At the ωB97M-V//r2SCAN+rVV10 with a CCSD(T) cluster correction level, the ligand transfer F* + BF2Cl → Cl* + BF3, which hands Cl to a top Si atom (originally bonded to 3 O and 1 F) on (101) surface of α-cristobalite SiO2 with 4.9 F/nm² (1.63 nm² cell) (remark: not checked against measurements) shows an adsorption energy before reaction (negative if bound) of -0.30 eV, a reaction energy (from the separated reactants to the separated products) of -0.11 eV, a reaction energy (from the separated reactants to the adsorbed products, before desorption) of -0.37 eV and a desorption energy of the gaseous product of 0.25 eV.

At the rev-vdW-DF2//r2SCAN+rVV10 level, the ligand transfer F* + B(CH3)3 → CH3* + BF(CH3)2, which hands CH3 to a top La atom (originally bonded to 9 F) on LaF3(0001) (1.33 nm² cell) (remark: not checked against measurements) shows an adsorption energy before reaction (negative if bound) of -0.55 eV, a reaction energy (from the separated reactants to the separated products) of 1.39 eV, a reaction energy (from the separated reactants to the adsorbed products, before desorption) of 0.98 eV and a desorption energy of the gaseous product of 0.42 eV.

At the rev-vdW-DF2//r2SCAN+rVV10 level, the etch step (*Si)2SiBr2 + HF(g) → (*Si)SiBr2F + *SiH (HF breaking the Si-Si back bond; once the site has reacted with 1 Br2) on Si(100)-(2×1), with one Br on each dimer atom (1.18 nm² cell) (remark: not checked against measurements; includes the strain of a crowded layer; one ligand starts as a bridge to another atom) shows an adsorption energy before reaction (negative if bound) of -0.19 eV, a reaction energy (from the separated reactants to the product) of -0.60 eV and a reaction energy (from the separated reactants to the product, at the best site found) of -1.41 eV.

At the r2SCAN+rVV10 level, the etch step (*Ge)3GeBr + HBr(g) → (*Ge)2GeBr2 + *GeH (HBr breaking the Ge-Ge back bond) on H-terminated Ge(111) (one H per surface Ge atom) (1.25 nm² cell) (remark: not checked against measurements) shows an adsorption energy before reaction (negative if bound) of -0.23 eV and a reaction energy (from the separated reactants to the product) of 0.48 eV.

According to RPBE//r2SCAN+rVV10, the reaction O-H* + MgCp2 → O-Mg(C5H5)* + CpH (first ligand exchange) on hydroxylated α-Al2O3(0001) surface with 5.1 nm⁻² terminal and 5.1 nm⁻² bridging OH (1.37 nm² cell) (remark: not checked against measurements; a ligand has slipped in that state; includes a rearrangement of the surface; other bonds change too) has an adsorption energy before reaction (negative if bound) of 0.58 eV.

At the rev-vdW-DF2//r2SCAN+rVV10 level, the etch step Cl2(g) → Cl (on 1 O) + Cl (on 1 W) (Cl2 breaking its Cl-Cl bond) on bare monoclinic WO3(001) (1.08 nm² cell) (remark: not checked against measurements) shows an adsorption energy before reaction (negative if bound) of -0.40 eV and a reaction energy (from the separated reactants to the product) of 0.53 eV.

At the HSE06-D3(BJ)//r2SCAN+rVV10 level, the ligand transfer F* + Zn(C2H5)2 → C2H5* + ZnF(C2H5), which hands C2H5 to a top Al atom (originally bonded to 5 F) on fivefold-coordinated site on the α-AlF3 (01-12) surface (1.92 nm² cell) (remark: not checked against measurements) shows an adsorption energy before reaction (negative if bound) of -1.22 eV, a reaction energy (from the separated reactants to the adsorbed products, before desorption) of -0.60 eV and a reaction energy (from the separated reactants to the separated products, in the surface's lowest form found) of 1.32 eV.

At the RPBE//r2SCAN+rVV10 level, the etch step (*C)2(*CH)CH + Cl(g) → (*C)2(*CH)C• + HCl(g) (Cl• taking H) on diamond(100)-(2×1), with one H on each dimer atom (1.01 nm² cell) (remark: not checked against measurements; the gas has taken charge in one state, which semilocal DFT tends to put too low; without the halogen atom's spin-orbit coupling) shows an adsorption energy before reaction (negative if bound) of -0.75 eV.

At the HSE06-D3(BJ)//r2SCAN+rVV10 with a CCSD(T) cluster correction level, the etch step (*N)2(*NH)Si(OH) + HCl(g) → (*N)2SiCl(OH)···*NH2 (HCl adding across the Si-N back bond (to *NH)) on β-Si3N4(0001) (NH2: 6.0 nm⁻², NH: 6.0 nm⁻²) (1.50 nm² cell) (remark: not checked against measurements; a proton is already shared or passed in the adsorbed state) shows an adsorption energy before reaction (negative if bound) of -0.82 eV.

At the rev-vdW-DF2//r2SCAN+rVV10 level, the etch step (*Si)2SiCl2 + HCl(g) → (*Si)SiCl3 + *SiH (HCl breaking the Si-Si back bond; once the site has reacted with 1 HCl) on Si0.5Ge0.5(100)(2×1) with two Cl per dimer (one on each atom) (at the Si that starts bonded to Cl at 2.06, Cl at 2.07, Si at 2.36 and Si at 2.38 Å, whose 2.38 Å bond breaks, 1.22 nm² cell) (remark: not checked against measurements; includes the strain of a crowded layer; one random arrangement of the alloy) shows an adsorption energy before reaction (negative if bound) of -0.17 eV and a reaction energy (from the separated reactants to the product, at the best site found) of -0.64 eV.

At the r2SCAN+rVV10 level, the reaction O-GaEt2* + O3 → O-GaEt(CH2CH2-OOOH)* (oxidant's insertion; following O-H* + GaEt3 → O-GaEt2* + C2H6; the grafted Ga is bonded to one O and one OH of the surface) on hydroxylated β-Ga2O3(010) with 5.8 terminal and 5.8 bridging OH/nm² (1.37 nm² cell) (remark: not checked against measurements; an electron probably moves on adsorption; the surface has already gained unpaired spins) shows an adsorption energy before reaction (negative if bound) of -1.51 eV.

According to HSE06-D3(BJ)//r2SCAN+rVV10, the reaction O-H* + Ti(NMe2)4 → O-Ti(NMe2)3* + HNMe2 (first ligand exchange) on hydroxylated bixbyite Y2O3(111), OH_br density = 3.1 nm⁻² (br = bridging) (1.94 nm² cell) (remark: not checked against measurements; other bonds change too) has an adsorption energy before reaction (negative if bound) of -2.49 eV.

According to r2SCAN+rVV10, the reaction O-AlMe(OiPr)* + H2O → O-Al(OH)(OiPr)* + CH4 (co-reactant's ligand exchange; following O-H* + AlMe2(OiPr) → O-AlMe(OiPr)* + CH4; the grafted Al is bonded to two O and one OH of the surface) on hydroxylated monoclinic HfO2(001), with 7.6 bridging OH per nm² (1.06 nm² cell) (remark: not checked against measurements) has an adsorption energy before reaction (negative if bound) of -1.16 eV, a reaction energy (from the separated reactants to the separated products) of -1.62 eV, a reaction energy (from the separated reactants to the adsorbed products, before desorption) of -1.91 eV and a desorption energy of the gaseous product of 0.29 eV.

According to r2SCAN+rVV10, the ligand transfer F* + SiCl4 → Cl* + SiFCl3, which hands Cl to a top Zr atom (originally bonded to 5 F and 3 O; already with 1 Cl in place of as many F) on fluorinated monoclinic ZrO2(-111), with 18.0 F per nm² (1.33 nm² cell) (remark: not checked against measurements; the starting surface has a lower form; the surface is metastable, as it has a lower form) has an adsorption energy before reaction (negative if bound) of -0.45 eV, a reaction energy (from the separated reactants to the adsorbed products, before desorption) of 0.19 eV and a reaction energy (from the separated reactants to the separated products, in the surface's lowest form found) of 0.05 eV.

At the HSE06-D3(BJ)//r2SCAN+rVV10 level, the reaction H2(g) + Cl* → H* + HCl(g) (exchange with a surface group; the molecule's H atom bonds to the surface group's Cl atom, and the rest of the molecule stays on the surface) at a surface Al atom on otherwise uncovered (110) surface of AlAs (a neighbouring As bears H, 1.36 nm² cell) (remark: not checked against measurements) shows an adsorption energy before reaction (negative if bound) of -0.20 eV and a reaction energy (from the separated reactants to the separated products) of 1.57 eV.

According to rev-vdW-DF2//r2SCAN+rVV10, the reaction SiH2(g) + H* → SiH3* (insertion in a surface bond) at a surface N atom on GaN(000-1) surface with hydrogen adatoms (H on three top atoms in four, 1.05 nm² cell) (remark: not checked against measurements; a structure isn't fully relaxed) has an adsorption energy before reaction (negative if bound) of -2.59 eV and a reaction energy (from the separated reactants to the product) of -2.95 eV.

At the rev-vdW-DF2//r2SCAN+rVV10 level, the reaction Ga(C2H5)3(g) → Ga(C2H5)2* + C2H5* (dissociative adsorption; Ga(C2H5)2 goes to the As atom and C2H5 to the Ga atom) at two bonded surface atoms (bare Ga and bare As) on bare GaAs(111)A(2×2) slab (1.66 nm² cell) (remark: not checked against measurements) shows an adsorption energy before reaction (negative if bound) of -0.76 eV and a reaction energy (from the separated reactants to the product) of -1.20 eV.

According to HSE06-D3(BJ)//r2SCAN+rVV10, the reaction O-H* + Ti(OiPr)4 → O-Ti(OiPr)3* + iPrOH (first ligand exchange) on hydroxylated wz-ZnO ((10-10)) with surface densities of 3.0 terminal OH, 3.0 bridging OH and 3.0 H2O per nm² (1.34 nm² cell) (remark: not checked against measurements) has an adsorption energy before reaction (negative if bound) of -1.51 eV, a reaction energy (from the separated reactants to the separated products) of -0.08 eV, a reaction energy (from the separated reactants to the separated products, at the best site found) of -1.02 eV, a reaction energy (from the separated reactants to the adsorbed products, before desorption) of -1.23 eV and a desorption energy of the gaseous product of 1.15 eV.

At the ωB97M-V//r2SCAN+rVV10 level, the etch step CHF3(g) → CF2 (on 1 C and 1 Si) + F (on 1 Si) + H (on 1 C) (CHF3 breaking its C-F bond) on bare 4H-SiC(11-20) (1.07 nm² cell) (remark: not checked against measurements) shows an adsorption energy before reaction (negative if bound) of -0.50 eV and a reaction energy (from the separated reactants to the product) of -3.19 eV.